Calculated properties

When the reaction O-Zr(NEtMe)3* + H2S → O-Zr(NEtMe)2(SH)* + HNEtMe (co-reactant's ligand exchange; following O-H* + Zr(NEtMe)4 → O-Zr(NEtMe)3* + HNEtMe; the grafted Zr is bonded to one O and one OH of the surface) on α-cristobalite SiO2(101) slab with 4.9 single Si–OH groups per square nanometer of surface (periodic cell with a 1.63 nm² cross section) is calculated with r2SCAN+rVV10 (remark: this method missed its lab check on barriers), the activation barrier (from an intermediate) is 0.47 eV, the transition-state energy (relative to the separated reactants) is -0.16 eV, the reverse barrier (from an intermediate) is 1.23 eV and the overall barrier (largest rise from any state to a later one, desorption included) is 1.17 eV.